Computed values

According to PBE0-D3(BJ)/SMD//B3LYP-D4 with 12 explicit outer waters, the combined e⁻ and H⁺ addition to [TiCl(OH)(H$_{2}$O)$_{4}$]²⁺ forming [TiCl(H$_{2}$O)$_{5}$]²⁺ in aqueous solution (remark: the method's mean absolute error on like measurements is 0.19 V) has a standard reduction potential vs SHE of 0.16 V.
According to r2SCAN+rVV10, WF6 adsorbed on GaN(0001), with three F for every four top Ga atoms (coverage 0.95 per nm², intact) (remark: the slab has an unscreened polarization field; a bond of the surface opens) has a shortest bond from adsorbate W to surface F of 2.02 Å, a shortest bond from adsorbate F to surface Ga of 1.95 Å and a largest change in W-F bond length on adsorption of 0.189 Å.
According to r2SCAN+rVV10, a PtSSe/ZrS$_{2}$ van der Waals bilayer in AbC BcA stacking, upper PtSSe layer with Se facing ZrS$_{2}$, S facing vacuum and Pt in between (stacking notation starts at the bottom, capitals mark anions, common in-plane lattice imposed on the layers) (remark: not checked against measurements) has a valence band maximum relative to the vacuum above (at 0.41 of the way from Γ to K) of -6.662 eV, a share of the valence band maximum on layer 1 from the bottom of 1 %, a share of the valence band maximum on layer 2 from the bottom of 99 %, a conduction band minimum relative to the vacuum above (at M) of -6.002 eV, a share of the conduction band minimum on layer 1 from the bottom of 99 % and a share of the conduction band minimum on layer 2 from the bottom of 1 %.
At the RPBE on rescaled r2SCAN geometries level, a freestanding (001) thin film (t = 0.61 nm) of PdSi (palladium monosilicide) (Pnma) (8 atomic planes, Si termination top and bottom, bulk-truncated d$_{12}$(Si–Pd) = 0.73 Å, 300 K, I ∥ [100]) (remark: not checked against measurements) shows a ballistic conductance per width of 3.32 G₀/nm, a ballistic conductance per cross-sectional area of 0.415 ×10¹⁵ S/m², a ratio to the bulk's ballistic conductance per area of 0.714 and a ratio to the bulk's conductivity (at the same constant relaxation time) of 0.308.
At the HSE06-D3(BJ)//r2SCAN+rVV10 level, the reaction O-H* + InCl3 → O-InCl2* + HCl (first ligand exchange) on β-Ga$_{2}$O$_{3}$(010), hydroxylated, terminal OH 5.8 nm⁻², bridging OH 5.8 nm⁻² (1.37 nm² supercell) (remark: not checked against measurements; a more strongly bound state lies off this path) shows an adsorption energy before reaction (negative if bound) of -2.20 eV.
According to HSE06, a B atom occupying an Al lattice site complexed with a N monovacancy (B$_{Al}$–V$_{N}$) in wurtzite aluminum nitride (charge +2, spin 1/2, about Cs symmetry, nucleus: Al with 3 N at 1.84 to 1.85 Å, with the most spin, mean of 2 alike) (remark: the isotropic part lacks core polarization) has a principal ²⁷Al hyperfine value (smallest in size) of 81.3 MHz, a principal ²⁷Al hyperfine value (middle in size) of 81.8 MHz and a principal ²⁷Al hyperfine value (largest in size) of 130 MHz.
According to B3LYP-D4/C-PCM, the third intermediate in the aqueous cleavage of the Si-N bond of Si(CH3)(NH2)2-NHSiH3 (a cluster model of SiCN) by water (helped by NH3) (3 further explicit waters, etchant at 1 mol/L, associative path; at this point: adduct) has a Si-N distance (bond to the leaving group) of 2.008 Å, a Si-O distance (new bond) of 1.666 Å and an angle between the new bond and the bond to the leaving group of 85 degrees.
At the HSE06 level, a La atom occupying a Hf lattice site complexed with a W atom occupying a Hf lattice site (La$_{Hf}$–W$_{Hf}$) in HfZrO$_{4}$ (HZO) (Pc) (polar orthorhombic phase, Hf and Zr in alternate (001) planes, charge -1, spin 1, about C1 symmetry, nucleus: Hf with 7 O at 2.04 to 2.24 Å, 3.46 Å from the atom with the most spin) (remark: hardly checked against measurements for such a metal; the isotropic part lacks core polarization) shows a principal ¹⁷⁷Hf hyperfine value (smallest in size) of 6.43 MHz, a principal ¹⁷⁷Hf hyperfine value (middle in size) of 6.85 MHz and a principal ¹⁷⁷Hf hyperfine value (largest in size) of 7.54 MHz.
At the r2SCAN + T-matrix and Boltzmann transport level, a Mo atom occupying a B lattice site (Mo$_{B}$) in cubic boron arsenide (charge-neutral paramagnetic centers with 1 unpaired electron, N$_{def}$ = 1×10^20 cm^-3) (remark: this method missed its lab check; leaves out scattering by the defect's spin or reorientation; rough, as its electronic state depends on the k-points) shows a mean phonon-defect scattering rate from the mass change alone (1.5 THz) of 0.35 ns⁻¹, a mean phonon-defect scattering rate from the mass change alone (2 THz) of 1.4 ns⁻¹, a mean phonon-defect scattering rate from the mass change alone (3 THz) of 15 ns⁻¹, a mean phonon-defect scattering rate from the mass change alone (4 THz) of 94 ns⁻¹, a mean phonon-defect scattering rate from the mass change alone (6 THz) of 32 ns⁻¹ and a mean phonon-defect scattering rate from the mass change alone (8 THz) of 33 ns⁻¹.
At the ωB97M-V/SMD//B3LYP-D4 level, the reaction of F⁻ with SiF$_{3}$-CH$_{2}$Cl in water that breaks the Si-C bond (cluster model of an as-made or post-plasma low-k film) (3 additional explicit water molecules, 1 M etchant, associative mechanism) (remark: this method missed its lab check) shows a gas-phase electronic part of the Gibbs energy barrier at 25 °C of 128.4 kJ/mol, a continuum solvation part of the Gibbs energy barrier at 25 °C of -14.8 kJ/mol, a zero-point part of the Gibbs energy barrier at 25 °C of -7.2 kJ/mol, a thermal enthalpy part of the Gibbs energy barrier at 25 °C of -5.4 kJ/mol and an entropic (-TΔS) part of the Gibbs energy barrier at 25 °C of 13.3 kJ/mol.
According to ωB97M-V//r2SCAN+rVV10, the reaction Al* + F* + HCOOH(g) → Al(HCOO)* + HF(g) at a top Al atom (originally bonded to 6 F) on six-coordinate site of α-AlF$_{3}$(01-12) (1.92 nm² supercell) (remark: not checked against measurements) has a reaction energy of the ligand's uptake of -1.13 eV.
At the LAK on r2SCAN geometries level, an O atom (bonded to 2 In and 1 Ga; 2.50 Å from the defect) at an O vacancy (charge +2; the missing O was bonded to 4 In; nearest metals In at 2.5 Å, In at 2.6 Å, In at 2.7 Å, In at 2.8 Å and Ga at 2.9 Å) in a-InGaO (In:Ga = 3:1) (remark: such values missed their lab check; a learned potential made the glass) shows a quadrupole coupling C_Q of ¹⁷O of 3.32 MHz.
According to r2SCAN, an O atom (bonded to 2 In and 2 Zn; 3.29 Å from the defect) at an O vacancy (charge +2; the missing O was bonded to 2 In and 2 Zn; nearest metals In at 2.4 Å, In at 2.4 Å, Zn at 2.6 Å, Zn at 3.4 Å and Zn at 3.5 Å) in amorphous multicomponent oxide with In, Ga and Zn cations in a mole ratio of 2:1:3 (remark: such values missed their lab check; a learned potential made the glass) has a quadrupole coupling C_Q of ¹⁷O of 3.85 MHz and a field-gradient asymmetry η of 0.75.
At the r2SCAN level, a Sb atom occupying a Zn lattice site (Sb$_{Zn}$) in zinc blende ZnTe (q = +1) shows a displacement of Sb from the lattice site of 0.00 Å.
According to RPBE on r2SCAN+rVV10 geometries, a short-circuited TiN(111)/Al$_{0.67}$Sc$_{0.33}$N(0001)/TiN(111) capacitor with a wurtzite film and Ti-terminated electrodes (8 cation planes thick, ordered alloy with zigzag chains of the rarer cation, rock-salt TiN strained to fit the film, single domain, with 1/3 O added for each outermost cation at its top interface, polarized away from the top interface) (remark: the same calculation in HSE06 missed its lab check; the electrode is strained by up to 5.6%; an interface reacted; sensitive to spin; carriers spilled into the film in r2SCAN+rVV10, so barriers and fields reflect a pinned band edge, not the interface) has an electron barrier (interface that the polarization points away from) of -0.24 eV, an electron barrier (interface that the polarization points toward) of 1.67 eV, a hole barrier (interface that the polarization points away from) of 3.34 eV and a hole barrier (interface that the polarization points toward) of 1.44 eV.
At the PBEsol on HSE06 geometries level, interstitial O (charge -2; 1.8 Å into the amorphous InGaZnO4 from the interface; nearest its centre are O at 0.0 Å, Zn at 1.9 Å and Ga at 1.9 Å) in a stack of a-SiO$_{2}$/a-InGaZnO$_{4}$ stack (remark: atoms' shifts narrowly missed their lab check; one small model of the interface; includes a wider rearrangement of the stack) shows an initial-state Zn 2p binding-energy shift caused by the defect (one atom 1.9 Å from the defect's centre) of -0.50 eV, an initial-state Ga 2p binding-energy shift caused by the defect (one atom 1.9 Å from the defect's centre) of -0.96 eV, an initial-state In 3d binding-energy shift caused by the defect (one atom 2.0 Å from the defect's centre) of -0.65 eV, an initial-state O 1s binding-energy shift caused by the defect (one atom 2.6 Å from the defect's centre, the lower in value of 2 sorts there) of -0.90 eV, an initial-state O 1s binding-energy shift caused by the defect (one atom 2.6 Å from the defect's centre, the higher in value of 2 sorts there) of -0.62 eV and an initial-state O 1s binding-energy shift caused by the defect (one atom 2.7 Å from the defect's centre) of -0.76 eV.